{"compound": "Ru self-diffusion along the coincidence interface of Ru(0001) with Ti-terminated TiN(111)", "system": "surface cell ratio 16:13, misorientation 13.9°, ε1 = 0.3% and ε2 = 0.3% in TiN", "method": "DFT-r2SCAN", "remark": "this method missed its lab check; an idealized interface", "energy of formation of a Ru vacancy [eV]": 1.67, "ruthenium self-interstitial formation energy [eV]": 4.42}